DFT results

LaLuO3 (perovskite), biaxially strained (001) film, ε = -3%, space group P21/m
functional: r2SCAN+rVV10
remark: not checked against measurements
avg. bond distance for La: 2.468 Å
minimum bond length around La: 2.337 Å
La effective coordination number: 6
largest deviation of La from its ideal lattice site: 0.31 Å
avg. bond distance for Lu: 2.162 Å
minimum bond length around Lu: 2.126 Å